{"formula": "Y2Au2Sn", "sg": "#136", "xc": "r²SCAN", "atomic volume [Å³/atom]": 23.4}
{"formula": "HgGaF4", "sg": "#2", "xc": "r²SCAN", "enthalpy of formation [eV/atom]": -2.35}
{"formula": "LuSeBr", "sg": "#59", "xc": "r2SCAN+D4", "conduction-band density of states effective mass [m0]": 0.96, "smallest vertical gap to the next band up among states near the conduction band edge [eV]": 0.00, "smallest principal value of the conduction-band effective mass tensor [m0]": 0.42, "electron effective mass in the heaviest direction [m0]": 1.24, "vertical energy gap from the conduction band edge to the next band up [eV]": 0.86, "DOS effective mass md* for holes [m0]": 1.50}
{"formula": "ScMn2B4", "sg": "Immm", "xc": "r²SCAN", "largest atom-resolved magnetic moment [μB]": 2.54, "magnetisation μ0M [T]": 0.00, "absolute value of the spin polarization at EF [%]": 0.0, "lowest energy among non-FM spin configurations, referenced to FM [meV per magnetic atom]": -13}
{"formula": "Sr2Nb2O7 (strontium pyroniobate)", "sg": "#4", "xc": "r²SCAN", "high-frequency relative permittivity": 4.38, "minimum optical phonon frequency at q = 0 [cm^-1]": -23, "frequency of the highest optical mode at the Γ point (LO–TO splitting included) [cm^-1]": 877}
{"formula": "Zr(SeO3)F2", "sg": "Pnma", "xc": "HSE", "computed energy band gap [eV]": 5.79}
{"formula": "VSb2 (vanadium diantimonide)", "sg": "#140", "xc": "r2SCAN+D4", "volumetric mass density [g/cm^3]": 7.75, "density of states at the Fermi energy [per eV per atom]": 0.48}
{"formula": "LaAlSiH", "sg": "P3m1", "xc": "r²SCAN", "atomic volume [Å³/atom]": 17.8}
{"formula": "SbI3 (antimony triiodide)", "sg": "#12", "xc": "r2SCAN, of the electrons alone, at long wavelengths", "refraction index": 2.397, "refractive index anisotropy (Δn)": 0.606, "observed": "SbI3 (R-3): refractive index = 2.78 (at 589 nm, 298 K), size of the birefringence = 0.46 (single crystal, at 700 nm, 295 K, uniaxial negative)"}
{"formula": "cubic double perovskite lead magnesium tungstate", "xc": "r²SCAN", "enthalpy of formation [eV/atom]": -2.08}
{"formula": "SiH2", "sg": "Pnma", "xc": "r2SCAN+rVV10", "volumetric mass density [g/cm^3]": 1.29, "energy relative to competing phases [meV/atom]": 33, "energy of cohesion [eV/atom]": 3.13}
{"formula": "Cs2MgH4", "sg": "#139", "xc": "HSE", "computed direct band gap [eV]": 4.26}
{"formula": "NbSbO4", "sg": "#9", "xc": "G0W0 from r2SCAN (with r2SCAN's spin-orbit coupling added)", "computed spin-orbit-corrected G0W0 minimum direct gap [eV]": 4.31, "smallest vertical gap minus band gap by single-shot GW including spin-orbit effects [eV]": 0.08}
{"formula": "K2ZrAs2O6", "sg": "#166", "xc": "HSE", "atomic volume [Å³/atom]": 15.9}
{"formula": "double perovskite Ba2CdTeO6", "xc": "r²SCAN", "electron band mass [m0]": 0.27}
{"formula": "KLaGeS4", "sg": "P21", "xc": "r2SCAN+rVV10", "volumetric mass density [g/cm^3]": 3.43, "energy relative to competing phases [meV/atom]": -27, "energy of cohesion [eV/atom]": 4.60}
{"formula": "LaTiSbO6", "sg": "#149", "xc": "HSE", "computed energy band gap [eV]": 4.69}
{"formula": "Ti2WC2N", "sg": "#194", "xc": "r²SCAN", "atomic volume [Å³/atom]": 9.9}
{"formula": "Co2NiAl4", "sg": "#123", "xc": "r²SCAN", "volumetric mass density [g/cm^3]": 5.22, "energy of cohesion [eV/atom]": 4.55, "density of states at the Fermi energy [per eV per atom]": 0.397}
{"formula": "CsGaCl4 (cesium tetrachlorogallate)", "sg": "#88", "xc": "r2SCAN+rVV10", "volumetric mass density [g/cm^3]": 2.90, "energy relative to competing phases [meV/atom]": 30, "energy of cohesion [eV/atom]": 3.33}
{"formula": "Rb2NbVO6", "sg": "C2/m", "xc": "r²SCAN", "atomic volume [Å³/atom]": 17.2}
{"formula": "RbCl (rubidium chloride)", "sg": "#216", "xc": "GGA-PBEsol", "computed direct band gap [eV]": 4.75, "observed": "RbCl (rocksalt, Fm-3m): band gap = 8.2 eV (80 K, direct, Γ15(3/2)-Γ1 interband threshold, optical absorption)"}
{"formula": "ThGeMoO7", "sg": "R3m", "xc": "r²SCAN", "low-frequency dielectric constant": 6.3}
{"formula": "LiCdSb", "sg": "#186", "xc": "r2SCAN+rVV10", "net spin moment [Bohr magnetons per atom]": 0.00}